| Compound | Symmetry | Method | Remark | Result |
|---|---|---|---|---|
| triclinic LaCo2AlO5 | P-1 | r2SCAN+U | - | largest atomic moment 2.60 μB; magnetisation 0.00 T; lead of parallel spins over the best other order -37 meV per magnetic atom |
| Mn2IrPt | P4/mmm | r²SCAN | - | largest atomic moment 3.79 μB; magnetisation 0.00 T; size of the spin polarisation at Fermi level 0.00 %; lead of parallel spins over the best other order -117 meV per magnetic atom |
| cubic Ti5Cu8Zn3 | Pm-3m | r²SCAN | - | largest atomic moment 1.02 μB; magnetisation 0.18 T; size of the spin polarisation at Fermi level 8 %; lead of parallel spins over the best other order 44 meV per magnetic atom |
| AlVO3 | R3c | r2SCAN+U | - | largest atomic moment 1.56 μB; magnetisation 0.50 T; lead of parallel spins over the best other order 8 meV per magnetic atom |
| triclinic La11CoNiSb10Te | P1 | r²SCAN | the magnetic order is undecided | largest atomic moment 1.81 μB; magnetisation 0.02 T; size of the spin polarisation at Fermi level 16 %; lead of parallel spins over the best other order 0.0 meV per magnetic atom |
| BaRu2O5 | Cmmm | r²SCAN | - | largest atomic moment 0.82 μB; magnetisation 0.00 T; lead of parallel spins over the best other order -117 meV per magnetic atom |
| monoclinic ZnWO3 | C2/c | r2SCAN+U | - | largest atomic moment 0.96 μB; magnetisation 0.00 T; lead of parallel spins over the best other order -9 meV per magnetic atom |
| tetragonal Ac4NiMn3O12 | P4/mnc | r2SCAN+U | - | largest atomic moment 3.25 μB; magnetisation 0.61 T; size of the spin polarisation at Fermi level 100 %; lead of parallel spins over the best other order 72 meV per magnetic atom |
| cubic Cu2ZnMn3O8 | P4_332 | r2SCAN+rVV10 | - | largest atomic moment 2.61 μB; magnetisation 0.75 T; lead of parallel spins over the best other order 7 meV per magnetic atom |
| tetragonal Ta3Cr2Be12C10 | P4/mmm | r²SCAN | - | largest atomic moment 2.27 μB; magnetisation 0.00 T; size of the spin polarisation at Fermi level 0.00 %; lead of parallel spins over the best other order -76.6 meV per magnetic atom |
| Zn2FeScO5 | Pnnm | r2SCAN+U | - | largest atomic moment 3.82 μB; magnetisation 0.00 T; lead of parallel spins over the best other order -126 meV per magnetic atom |
| Ti2RuO5 | Pmn21 | r2SCAN+U | - | largest atomic moment 0.93 μB |